{"compound": "intact In–O bond close to the Al2O3/In0.5Ga0.5As(001) interface with cation termination", "system": "0.5 Å into the amorphous Al2O3 from interface 1, the upper cation-terminated (001) face of In0.5Ga0.5As against Al2O3, total charge 0, reaction: In-O + H2O → In-OH + H-O", "method": "r²SCAN", "remark": "one path at one site in one model; the products have a lower arrangement; not checked against measurements", "E_FS relative to neutral site + H2O(g) [eV]": 0.16}
{"compound": "normal C-O bond close to the 4H-SiC(1-100)/SiO2 interface", "system": "0.4 Å into the amorphous SiO2 from interface 1, total charge 0, reaction: C-O + H2O → C-OH + H-O", "method": "r²SCAN", "remark": "one path at one site in one model; may include a change elsewhere in the stack; the products have a lower arrangement; not checked against measurements", "E_FS relative to neutral site + H2O(g) [eV]": 0.91}